Computed values

ScAlSi (Cmcm, orthorhombic), treated as non-magnetic
functional: r²SCAN
calculated bandgap energy: 0.00 eV

ordered ZrBr0.5Cl2.5 (Amm2, orthorhombic)
functional: r2SCAN+rVV10
calculated bandgap energy: 0.46 eV

CsSi2BO6 (P1, triclinic)
functional: r²SCAN
calculated bandgap energy: 6.05 eV

HfNF (R-3m, rhombohedral)
functional: DD-r2SCANH with spin-orbit coupling
calculated bandgap energy: 4.23 eV

CaPt3Ge (P4mm, tetragonal)
functional: r²SCAN
calculated bandgap energy: 0.00 eV

ErPdZn (P-62m, hexagonal)
functional: PBE
remark: 4f levels left out
calculated bandgap energy: 0.00 eV

YIrSn (Pnma, orthorhombic)
functional: r²SCAN
calculated bandgap energy: 0.00 eV

YBiCl6 (P-3, trigonal)
functional: HSE06
calculated bandgap energy: 4.71 eV

YC12I (P3, trigonal)
functional: r2SCAN+rVV10
calculated bandgap energy: 0.00 eV

Rb3TlF6 (Fm-3m, cubic)
functional: r2SCAN0
calculated bandgap energy: 6.89 eV

CsK2As (Fm-3m, cubic)
functional: HSE06
calculated bandgap energy: 1.57 eV

PbS2O3 (P-1, triclinic)
functional: PBE
calculated bandgap energy: 2.88 eV

LiFeF4 (I-4)
functional: r2SCAN+U
calculated bandgap energy: 4.67 eV

MnCo (I41/amd)
functional: PBE
calculated bandgap energy: 0.00 eV

FeOsO4 (P21/c, monoclinic)
functional: r2SCAN+U
calculated bandgap energy: 0.22 eV

Ba2ScO3I (P4/nmm)
functional: r2SCAN+rVV10
calculated bandgap energy: 3.68 eV

Se4SCl2 (P1)
functional: r2SCAN+rVV10
calculated bandgap energy: 1.76 eV

RbAlSi3O8 (Cc, monoclinic)
functional: r²SCAN
calculated bandgap energy: 5.59 eV

SrHgF4 (I41/amd)
functional: an optimally tuned hybrid with spin-orbit coupling
calculated bandgap energy: 6.55 eV

Cs4I3Cl (P4/mmm)
functional: HSE06
calculated bandgap energy: 4.87 eV

KNaSb2S4 (P1)
functional: r2SCAN+rVV10
calculated bandgap energy: 1.77 eV

ordered Na0.5Li0.5CuTe (P4/nmm, tetragonal)
functional: HSE06
calculated bandgap energy: 1.86 eV

Er2TiRe2Si3 (Cmcm, orthorhombic)
functional: PBEsol
remark: 4f levels left out
calculated bandgap energy: 0.00 eV

Ca4Mn2As2Te3 (P-3m1)
functional: HSE06
calculated bandgap energy: 1.37 eV